Simulation summary

## a-SiO2 carrying 1.4 free OH nm⁻², ligand transfer O* + SiF4 → O-SiF3* + F*, which hands F to a top Si atom (originally bonded to 4 O), A = 1.45 nm² per surface cell
ωB97M-V//r2SCAN+rVV10 results
remark: not checked against measurements; one patch of a glass that a learned potential made; the site is in a strained three-membered ring; the surface is metastable, as it has a lower form
activation energy from the adsorbed state: 0.98 eV
E_TS relative to the separated reactants: 0.48 eV
transition-state energy relative to the final state, E_TS − E_FS: 2.33 eV
highest overall barrier between any state and a later state on the energy profile: 0.98 eV

## non-crystalline In–Ga–Zn oxide with [In]:[Ga]:[Zn] = 1:3:2, O atom (neighbours Zn at 1.89 Å (which has 4 O), Ga at 1.90 Å (5 O), Ga at 1.99 Å (3 O); 3.13 Å from the defect) at an O vacancy holding one H (charge -1; as H on metal; the missing O was bonded to 2 Ga and 1 Zn; nearest metals Ga at 1.5 Å, Ga at 1.6 Å, Zn at 2.0 Å, Ga at 3.5 Å and Zn at 3.5 Å)
r2SCAN ΔSCF results
remark: not checked against measurements; a learned potential made the glass; metals trap two of the electrons, and in HSE06 such forms are almost never as stable as charge +1; without the cell's charged background, about 0.2 eV higher per unit of positive charge
E_B(O 1s) − ⟨E_B(O 1s, defect-free film)⟩: -0.76 eV

## m-hafnium oxide, Ta_Hf-Si_Hf pair, charge 0, spin 1/2, about C1 symmetry, nucleus: Si with 3 O at 1.67 to 1.70 Å, part of the defect and with the most spin
DD-PBE0 on HSE06 geometries results
remark: the isotropic part lacks core polarization
A_iso(²⁹Si): -1704 MHz
²⁹Si anisotropic hyperfine parameter b (with A∥ = a + 2b): -59.3 MHz

## low-density amorphous structure of InGaZnO4 at 4.75 grams per cubic centimetre, Zn atom (neighbours O at 1.90 and 1.93 Å; nearest metal Zn at 2.74 Å; 2.34 Å from the defect) with the most spin in its sphere at an O vacancy holding one H (charge 0; as H on metal; the missing O was bonded to 1 In and 3 Zn; nearest metals Zn at 1.8 Å, Zn at 1.9 Å, In at 2.1 Å, Zn at 2.3 Å and Zn at 3.4 Å)
DFT (r2SCAN) results
remark: a learned potential made the glass; this form is never the stable one in HSE06
s-projected atomic spin population (PAW sphere): 0.079 electrons
p-projected spin density integrated over the atomic PAW sphere: 0.062 electrons
atomic d spin population ρ_d within the PAW radius: 0.014 electrons

## monoclinic zirconia, Y_Zr-Al_Zr pair, charge -1, spin 1/2, about C1 symmetry, nucleus: Zr with 7 O at 2.03 to 2.35 Å, 2.17 Å from the atom with the most spin
hybrid DFT (HSE06) results
remark: this charge is never the stable one; the isotropic part is numerically unsure by about 3 MHz; the isotropic part lacks core polarization
⁹¹Zr isotropic hyperfine coupling constant: 13.6 MHz

## non-crystalline Ga2O3, one N2 molecule, lowest-energy site in one cell, centered 2.36 Å from the nearest atom of the pristine glass, shortest contact N–O 2.37 Å
r2SCAN+rVV10 results
remark: not checked against measurements; a learned potential made the glass
incorporation energy relative to the isolated gas species (negative if bound): 0.78 eV
ZPE correction to E_sol: 0.07 eV

## Nb_2 on bare Ge(100)-p(2×2) featuring buckled surface dimers, no passivation, lowest-energy structure found, unreacted with the surface
rev-vdW-DF2 results
remark: the same calculation in r2SCAN+rVV10 missed its lab check; may include a change of the surface itself; rests on an intact structure that is metastable against reacting with the surface; the program warned about an electronic state
average energy per atom needed to remove all atoms of the cluster from the surface to vacuum as free atoms: 5.98 eV

## reaction Zr(N(CH3)2)2(Cp)* → Zr(N(CH3)2)2* + (Cp)* on Al-terminated D023-ZrAl3(110)
rev-vdW-DF2 results
remark: the saddle has no imaginary mode on a rigid slab
r(Zr···C) of the scissile bond in the transition structure: 3.81 Å
transition-state net Bader charge of the adsorbate: -1.17 e
zero-point energy contribution to the forward activation barrier: -0.14 eV